Crystal  System  Functional  Remark  Result
B3-type ZnO:Ge with cation-site occupancies of 4.17% Ge and 4.17% compensating vacancies  unstressed, disorder represented by a single Zn44Ge2O48 quasirandom cell  r2SCAN  the same calculation in HSE06 missed its lab check  computed energy band gap (counting any defect levels) 0.91 eV
layered hexagonal (held flat) AlN with Ca on 8.33% of the cation sites and Ti on 8.33% of the cation sites  clamped to the wurtzite phase's (0001) plane at +2% biaxial strain, one quasi-random Al40Ca4Ti4N48 cell  r2SCAN+rVV10  the same calculation in HSE06 missed its lab check  computed energy band gap (counting any defect levels) 1.29 eV
t-phase Hf0.5Zr0.5O2 (space group P42/nmc) with 9.38 cation% Sc and 9.38 cation% P  unstressed, disorder represented by a single Hf13Zr13Sc3P3O64 quasirandom cell  r2SCAN+rVV10  not checked against measurements; the tetragonal cell is distorted, and is tetragonal only on average  computed energy band gap (counting any defect levels) 4.49 eV
gallium and phosphorus co-doped Hf0.5Zr0.5O2, monoclinic P21/c polymorph, 9.38% and 9.38% of cation sites respectively  unstressed, disorder represented by a single Hf13Zr13Ga3P3O64 quasirandom cell  HSE06  not checked against measurements  computed energy band gap (counting any defect levels) 5.21 eV
Na-doped KTaO3 perovskite (4 Na replacing K per 8 f.u.)  one quasi-random cell, stress-free, space group Pmm2  HSE06 on r2SCAN+rVV10 geometries  not checked against measurements; functionals give different space groups  computed energy band gap 3.71 eV
Na-Ga co-doped wurtzite ZnO with 4.17% Na and 4.17% Ga on the cation sites  unstressed, one Zn44Na2Ga2O48 SQS, +P to −P along the lowest unconstrained path located, 48 f.u. switched  HSE06 on r2SCAN+rVV10 geometries  -  computed energy band gap (at the transition state) 2.53 eV
Mg-Zr co-doped wurtzite GaN with 16.7% Mg and 16.7% Zr on the cation sites  (0001)-oriented film at 0% biaxial strain, single Ga32Mg8Zr8N48 special quasirandom structure, lowest unconstrained polarization-switching path found for 48 formula units  HSE06 on r2SCAN+rVV10 geometries  -  computed energy band gap (at the transition state) 2.66 eV
polar Pca2₁ phase of HfO2 with 3.12 cat.% Ba and 3.12 cat.% Mo  unstressed, disorder represented by a single Hf30BaMoO64 quasirandom cell  HSE06 on r2SCAN+rVV10 geometries  not checked against measurements  computed energy band gap (counting any defect levels) 2.76 eV